DFT results

crystal; symmetry; method; remark; formation energy [eV/atom]
Ti3Ta2NbGeSi2; Amm2; vdW-DF2; -; -0.38
V2MoMn; Pmma; r2SCAN meta-GGA; -; -0.09
ordered Cd0.8Zn0.2Se; R3m; PET-OMat-S (machine-learned potential); -; -0.63
La3CSb; P63/mmc; HSE06 hybrid DFT; doubtful: it includes the strain energy of another functional's geometry; -0.72
BaCaZnAs2; Cmc21; PET-MAD-S 1.6 (machine-learned potential); -; -1.21
CuGaOS; P21/c; rMS-RPBEl; doubtful: it includes the strain energy of another functional's geometry; -0.82
ZrSnO4; Pmma; r2SCAN meta-GGA; -; -2.77
Ti3Pt2PdZn2Al; Amm2; DFT-LDA; doubtful: it includes the strain energy of another functional's geometry; -0.75
Mg2GeSiO6; P21/c; DFT-LDA; doubtful: it includes the strain energy of another functional's geometry; -2.78
Ca10N4SeS3; P1; vdW-DF3-opt2; -; -1.52
Sc5SnTe5; C2/m; DFT (PBEsol); -; -1.14
BaLa2Se3; P-3m1; r2SCAN-L; doubtful: it includes the strain energy of another functional's geometry; -2.19